{"formula": "KNbO2", "sg": "P63/mmc, no. 194", "case": "temperature: 300", "xc": "r²SCAN", "lattice thermal conductivity in its best direction at 300 K by the Boltzmann equation in r2SCAN [W/(m K)]": 36.30, "mean lattice thermal conductivity with one isotope of each element at 300 K by the Boltzmann equation in r2SCAN [W/(m K)]": 28.07, "share of the heat-carrying phonons' scattering that is by four-phonon collisions at 300 K by the Boltzmann equation in r2SCAN [%]": 10.0, "free path beyond which half of the heat is carried at 300 K by the Boltzmann equation in r2SCAN [nm]": 30.5, "lattice thermal conductivity along a at 300 K by the Boltzmann equation in r2SCAN [W/(m K)]": 36.30, "lattice thermal conductivity along b at 300 K by the Boltzmann equation in r2SCAN [W/(m K)]": 36.30}
{"formula": "Sr3MgSi2O8", "sg": "C2/c, no. 15", "case": "temperature: 300", "xc": "r²SCAN", "lattice thermal conductivity in its best direction at 300 K by the Boltzmann equation in r2SCAN [W/(m K)]": 2.14, "mean lattice thermal conductivity with one isotope of each element at 300 K by the Boltzmann equation in r2SCAN [W/(m K)]": 1.97, "share of the heat-carrying phonons' scattering that is by four-phonon collisions at 300 K by the Boltzmann equation in r2SCAN [%]": 14.3, "free path beyond which half of the heat is carried at 300 K by the Boltzmann equation in r2SCAN [nm]": 3.8, "lattice thermal conductivity along a at 300 K by the Boltzmann equation in r2SCAN [W/(m K)]": 2.08, "lattice thermal conductivity along b at 300 K by the Boltzmann equation in r2SCAN [W/(m K)]": 1.84}
{"formula": "calcite-type GaBO3", "case": "temperature: 300", "xc": "r²SCAN", "lattice thermal conductivity in its best direction at 300 K by the Boltzmann equation in r2SCAN [W/(m K)]": 17.49, "mean lattice thermal conductivity with one isotope of each element at 300 K by the Boltzmann equation in r2SCAN [W/(m K)]": 17.46, "share of the heat-carrying phonons' scattering that is by four-phonon collisions at 300 K by the Boltzmann equation in r2SCAN [%]": 2.9, "free path beyond which half of the heat is carried at 300 K by the Boltzmann equation in r2SCAN [nm]": 38.8, "lattice thermal conductivity along a at 300 K by the Boltzmann equation in r2SCAN [W/(m K)]": 16.93, "lattice thermal conductivity along b at 300 K by the Boltzmann equation in r2SCAN [W/(m K)]": 16.93}
{"formula": "Rb2Zn3Sn2Sb6", "sg": "I-43m, no. 217", "case": "temperature: 300", "xc": "r²SCAN", "lattice thermal conductivity in its best direction at 300 K by the Boltzmann equation in r2SCAN [W/(m K)]": 1.12, "share of the heat-carrying phonons' scattering that is by four-phonon collisions at 300 K by the Boltzmann equation in r2SCAN [%]": 9.7, "free path beyond which half of the heat is carried at 300 K by the Boltzmann equation in r2SCAN [nm]": 40.5, "lattice thermal conductivity along a at 300 K by the Boltzmann equation in r2SCAN [W/(m K)]": 1.12, "lattice thermal conductivity along b at 300 K by the Boltzmann equation in r2SCAN [W/(m K)]": 1.12, "lattice thermal conductivity along c at 300 K by the Boltzmann equation in r2SCAN [W/(m K)]": 1.12}
{"formula": "NaAgZn4Sc2O8", "sg": "P-3m1, no. 164", "xc": "r²SCAN", "lattice thermal conductivity in its best direction at 300 K by the Boltzmann equation in r2SCAN [W/(m K)]": 16.20}
{"formula": "InIr3S6", "sg": "I41/amd", "case": "temperature: 300", "xc": "r²SCAN+rVV10", "lattice thermal conductivity in its best direction at 300 K by the Boltzmann equation in r2SCAN [W/(m K)]": 20.48, "mean lattice thermal conductivity with one isotope of each element at 300 K by the Boltzmann equation in r2SCAN [W/(m K)]": 18.75, "share of the heat-carrying phonons' scattering that is by four-phonon collisions at 300 K by the Boltzmann equation in r2SCAN [%]": 3.0, "free path beyond which half of the heat is carried at 300 K by the Boltzmann equation in r2SCAN [nm]": 196.5, "lattice thermal conductivity along a at 300 K by the Boltzmann equation in r2SCAN [W/(m K)]": 20.48, "lattice thermal conductivity along b at 300 K by the Boltzmann equation in r2SCAN [W/(m K)]": 20.48}
{"formula": "Pd3SnO8", "sg": "P2, no. 3", "xc": "r²SCAN", "lattice thermal conductivity in its best direction at 300 K by the Boltzmann equation in r2SCAN [W/(m K)]": 29.40}
{"formula": "BeB2S4", "sg": "Pc, no. 7", "xc": "r²SCAN", "lattice thermal conductivity in its best direction at 300 K by the Boltzmann equation in r2SCAN [W/(m K)]": 49.29}
{"formula": "LuMgCrO4", "sg": "Imma", "case": "temperature: 300", "xc": "r²SCAN", "remark": "without scattering by spins", "lattice thermal conductivity in its best direction at 300 K by the Boltzmann equation in r2SCAN [W/(m K)]": 18.93, "mean lattice thermal conductivity with one isotope of each element at 300 K by the Boltzmann equation in r2SCAN [W/(m K)]": 18.05, "lattice thermal conductivity along a at 300 K by the Boltzmann equation in r2SCAN [W/(m K)]": 18.93, "lattice thermal conductivity along b at 300 K by the Boltzmann equation in r2SCAN [W/(m K)]": 17.95, "lattice thermal conductivity along c at 300 K by the Boltzmann equation in r2SCAN [W/(m K)]": 17.02}
{"formula": "LaIr4Sn2GeSb9", "sg": "P1", "case": "temperature: 300", "xc": "r²SCAN+rVV10", "lattice thermal conductivity in its best direction at 300 K by the Boltzmann equation in r2SCAN [W/(m K)]": 3.16, "mean lattice thermal conductivity with one isotope of each element at 300 K by the Boltzmann equation in r2SCAN [W/(m K)]": 3.02, "share of the heat-carrying phonons' scattering that is by four-phonon collisions at 300 K by the Boltzmann equation in r2SCAN [%]": 13.3, "free path beyond which half of the heat is carried at 300 K by the Boltzmann equation in r2SCAN [nm]": 62.5, "lattice thermal conductivity along a at 300 K by the Boltzmann equation in r2SCAN [W/(m K)]": 2.86, "lattice thermal conductivity along b at 300 K by the Boltzmann equation in r2SCAN [W/(m K)]": 2.97}
{"formula": "PtVB5P6O26", "sg": "P2, no. 3", "case": "temperature: 300", "xc": "r²SCAN", "lattice thermal conductivity in its best direction at 300 K by the Boltzmann equation in r2SCAN [W/(m K)]": 17.92, "mean lattice thermal conductivity with one isotope of each element at 300 K by the Boltzmann equation in r2SCAN [W/(m K)]": 13.05, "share of the heat-carrying phonons' scattering that is by four-phonon collisions at 300 K by the Boltzmann equation in r2SCAN [%]": 12.5, "free path beyond which half of the heat is carried at 300 K by the Boltzmann equation in r2SCAN [nm]": 27.7, "lattice thermal conductivity along a at 300 K by the Boltzmann equation in r2SCAN [W/(m K)]": 17.87, "lattice thermal conductivity along b at 300 K by the Boltzmann equation in r2SCAN [W/(m K)]": 4.16}
{"formula": "ordered Cs1.5K0.5ReN3", "sg": "Aem2, no. 39", "xc": "r²SCAN", "lattice thermal conductivity in its best direction at 300 K by the Boltzmann equation in r2SCAN [W/(m K)]": 1.73}